First-principles data

triclinic TaNbSn₂S₄Se₄ (P1̄) by vdW-DF2 (remark: doubtful: it includes the strain energy of another functional's geometry) => mixing energy relative to NbSnS₂Se₂ and TaSnS₂Se₂ in the C2/m structure -0.945 meV per atom